First-principles data

formula; space group; system; functional; remark; result
TlWOIBr₃; No. 8; -; r2SCAN+rVV10; -; volume 27 A^3/atom
Al₃Ga₂As₅; No. 8; -2.4% uniaxial deformation along [100]; PBEsol; -; volume 22 A^3/atom
CuSiAsO; R3m; -; SevenNet-0 (machine-learned potential); -; "elastic stiffness c44 12.49 GPa; ν_VRH 0.393; longitudinal acoustic velocity (polycrystalline average) 4.407 km s⁻¹; transverse acoustic velocity vT in polycrystalline form 1.851 km s⁻¹; θD from elastic constants 244.6 K"
ZnLiRbF₆; No. 149; -; LDA; -; computed E_gap 0.0 eV
SrCaNI; P63mc; -; PBEsol; -; "elastic stiffness c33 92.69 GPa; elastic stiffness c44 27.50 GPa; ν_VRH 0.248; longitudinal acoustic velocity (polycrystalline average) 4.462 km s⁻¹; transverse acoustic velocity vT in polycrystalline form 2.584 km s⁻¹; θD from elastic constants 295.8 K"
SO₃; No. 14; strained +3% in shear between [001] and [010]; rVV10; -; "strain energy per atom 0.284 meV atom⁻¹; τ 0.232 GPa"
Cu₃Pd₂NiP₆; No. 148; -; HSE06; -; E_form -0.1 eV per atom
Ag3Cu2In; P-6m2; -; LDA; -; E_form 0.1 eV per atom
Mg3ZnO4; Pmm2; -; optB86b-vdW; doubtful: it includes the strain energy of another functional's geometry; E_form -2.6 eV per atom
Nb2W2C3; R3m; -; PET-OMAD-S (machine-learned potential); -; frequency of the lowest Γ-point optical mode (negative values denote imaginary frequencies) 72.32 cm^-1
Al₂CuKSe₄; No. 82; -; r2SCAN; -; directional harmonic mean hole mass ⟨1/mh*⟩⁻¹ 1.534 mₑ
BaCaPdGa; R3m; -; PBEsol; -; E_form -0.5 eV per atom
Mg₅Ba₃Ge₄; No. 215; -; PET-OMAD-S (machine-learned potential); -; volume 29 A^3/atom
MgTe; No. 166; (0001)-plane biaxial strain: -0.5%; rev-vdW-DF2; -; frequency of the lowest Γ-point optical mode (negative values denote imaginary frequencies) 60.88 cm^-1
ZnVHf; No. 129; -; r2SCAN; -; c-axis resistivity–mean free path product 33.51 10⁻¹⁶ Ω m²
ZrIn₂F₆; No. 164; -; LDA; -; "elastic stiffness c11 17.53 GPa; elastic stiffness c12 36.01 GPa; elastic stiffness c13 8.50 GPa; elastic stiffness c33 15.45 GPa; elastic stiffness c44 23.24 GPa"